Computed values

With DD-PBE0 on HSE06 geometries, we obtain for a nearest-neighbor N_O–P_Si pair in HfSiO4 (hafnium orthosilicate) in #141 (charge -1, spin 1/2, about C1 symmetry, nucleus: Si with 4 O at 1.61 to 1.63 Å, 3.65 Å from the atom with the most spin) (remark: this charge is never the stable one) a Voronoi atomic spin population ρ of 0.008 electrons.
Calculations on an O atom (neighbours Ga at 1.90 Å (which has 4 O), Ga at 1.98 Å (4 O), Ga at 2.01 Å (4 O); 1.87 Å from the defect) at an O vacancy (charge +2; the missing O was bonded to 3 Ga; nearest metals Ga at 1.8 Å, Ga at 1.9 Å, Ga at 3.3 Å, Ga at 3.5 Å and Ga at 3.6 Å) in a-InGaO (In:Ga = 1:5) with r2SCAN with a full core hole (remark: such values missed their lab check; a learned potential made the glass; includes a lasting rearrangement of the glass) yield a chemical shift of the O K absorption edge onset vs. the same atom with the defect absent of 0.49 eV and an O K-edge XAS centroid shift vs. the same atom in the defect-free structure of -0.26 eV.
With r2SCAN-D4//ωB97X-D3(BJ), we obtain for the gas-phase ligand exchange Rh(acac)(cod) + Al(CH3)2Cl → Rh(cod)Cl + Al(acac)(CH3)2 (acac: acetylacetonate, cod: 1,5-cyclooctadiene) (remark: not checked against measurements) a singlet TS enthalpy at 298 K with respect to the isolated reactants (step 1 of 2) of -39.3 kJ/mol.
Calculations on interstitial oxygen close to the interface of o-Hf0.5Zr0.5O2(100) with amorphous SiO2 (0.4 Å into the orthorhombic Hf0.5Zr0.5O2 from interface 2, bonded to 1 Hf + 1 Si + 1 Zr at charge +2, bonded to 1 Hf + 1 Si + 1 Zr at charge -2) with HSE06 (remark: one site in one model; the defect moves or rebonds away from this site; this method missed its lab check) yield a disproportionation energy U_eff for 2 D^q → D^(q+1) + D^(q−1), q = 0 of 1.89 eV and a disproportionation energy U_eff for 2 D^q → D^(q+1) + D^(q−1), q = -1 of -1.89 eV.